Nb$_{3}$Re$_{2}$ in P4/mmm by r²SCAN -> calculated density 13.04 g/cm^3, E$_{coh}$ 7.18 eV/atom, DOS at the Fermi level 0.38 per eV per atom
Sn$_{4}$O(PO$_{4}$)$_{2}$ in I$\bar{4}$2d by r²SCAN+rVV10 -> calculated density 4.30 g/cm^3, E$_{coh}$ 4.99 eV/atom
Nb3Co3Sb4 in I-43d by r²SCAN+rVV10 -> calculated density 9.13 g/cm^3, signed distance to the hull of all other phases (positive above) 234 meV per atom, E$_{coh}$ 4.78 eV/atom
Y$_{2}$AlSi$_{3}$ in P6/mmm by PBEsol -> calculated density 4.20 g/cm^3, DOS at the Fermi level 0.58 per eV per atom
SrBiO$_{2}$Cl in Cmcm by r²SCAN -> calculated density 6.03 g/cm^3, signed distance to the hull of all other phases (positive above) -52 meV per atom, E$_{coh}$ 4.44 eV/atom
Pb2Re(CN)5 in Imm2 by r²SCAN+rVV10 -> calculated density 4.64 g/cm^3, signed distance to the hull of all other phases (positive above) 303 meV per atom, E$_{coh}$ 5.63 eV/atom
NaMg$_{4}$AlP$_{4}$ in C2/m by LAK -> calculated density 2.28 g/cm^3
NaBaAs in P-62m by r²SCAN+rVV10 -> calculated density 4.37 g/cm^3, signed distance to the hull of all other phases (positive above) -77 meV per atom, E$_{coh}$ 3.22 eV/atom
SrTa$_{2}$N$_{4}$ in P2/c by r²SCAN+rVV10 -> calculated density 8.21 g/cm^3, signed distance to the hull of all other phases (positive above) 11 meV per atom, E$_{coh}$ 6.77 eV/atom
CsB$_{3}$O$_{5}$ in P4$_{1}$2$_{1}$2 by r²SCAN -> calculated density 2.88 g/cm^3, signed distance to the hull of all other phases (positive above) 27 meV per atom, E$_{coh}$ 6.28 eV/atom; vs measured: CsB3O5 (P212121): density = 3.357 g/cm³ (single crystal)
WSCl$_{4}$ in I4 by r²SCAN+rVV10 -> calculated density 3.69 g/cm^3, signed distance to the hull of all other phases (positive above) 22 meV per atom, E$_{coh}$ 3.79 eV/atom; vs measured: WSCl4 (P-1): density = 3.76 g/cm³ (single crystal, X-ray density, X-ray diffraction)
NiAs-type VTe in P6$_{3}$/mmc by r²SCAN+rVV10 -> calculated density 6.57 g/cm^3, signed distance to the hull of all other phases (positive above) -73 meV per atom, E$_{coh}$ 4.35 eV/atom
elpasolite-type (NH$_{4}$)$_{2}$NaAlF$_{6}$ by r²SCAN -> calculated density 2.27 g/cm^3, signed distance to the hull of all other phases (positive above) -4 meV per atom, E$_{coh}$ 3.97 eV/atom
TcIr$_{2}$ in I4/mmm by r²SCAN -> calculated density 18.86 g/cm^3, E$_{coh}$ 7.02 eV/atom, DOS at the Fermi level 0.841 per eV per atom
LiCuZn2 in P4/mmm by r²SCAN -> calculated density 6.40 g/cm^3, signed distance to the hull of all other phases (positive above) 43 meV per atom, E$_{coh}$ 2.24 eV/atom, DOS at the Fermi level 0.23 per eV per atom
Ba2ZnTeO6 in Fm-3m by r²SCAN -> calculated density 6.92 g/cm^3, signed distance to the hull of all other phases (positive above) -42 meV per atom, E$_{coh}$ 4.69 eV/atom
SnP in P2/m by r²SCAN+rVV10 -> calculated density 4.90 g/cm^3, E$_{coh}$ 3.55 eV/atom, DOS at the Fermi level 0.06 per eV per atom; vs measured: SnP (hexagonal): density = 4.98 g/cm³ (298 K)
SrCuSi in P213 by r²SCAN -> calculated density 4.48 g/cm^3, signed distance to the hull of all other phases (positive above) 36 meV per atom, E$_{coh}$ 3.82 eV/atom, DOS at the Fermi level 0.36 per eV per atom
B$_{3}$N in P$\bar{4}$m2 by r²SCAN -> calculated density 2.88 g/cm^3, signed distance to the hull of all other phases (positive above) 328 meV per atom, E$_{coh}$ 6.20 eV/atom, DOS at the Fermi level 0.08 per eV per atom
SrAg$_{2}$Br$_{4}$ in I422 by r²SCAN+rVV10 -> calculated density 5.29 g/cm^3, signed distance to the hull of all other phases (positive above) 66 meV per atom, E$_{coh}$ 3.25 eV/atom
NaYCu2As2 in P-3m1 by r²SCAN -> calculated density 5.54 g/cm^3, signed distance to the hull of all other phases (positive above) 4 meV per atom, E$_{coh}$ 3.91 eV/atom, DOS at the Fermi level 0.11 per eV per atom
Au$_{3}$TlGe in Amm2 by r²SCAN -> calculated density 12.90 g/cm^3, E$_{coh}$ 3.27 eV/atom, DOS at the Fermi level 0.23 per eV per atom
Li2ZrTeO6 in R-3 by r²SCAN -> calculated density 5.04 g/cm^3, E$_{coh}$ 5.11 eV/atom
TaSeS in P3m1 by vdW-DF3-opt2 -> calculated density 7.98 g/cm^3, signed distance to the hull of all other phases (positive above) 24 meV per atom, DOS at the Fermi level 0.53 per eV per atom